DFT results

cubic Ti2CuSe4 [Fd-3m]
functional: r2SCAN
modulus of rigidity: 31.6 GPa
Young's modulus (Y): 84.1 GPa
Poisson's coefficient ν: 0.33
mass per unit volume: 5.42 g/cm³
bulk modulus B: 82.1 GPa
universal anisotropic index: 0.13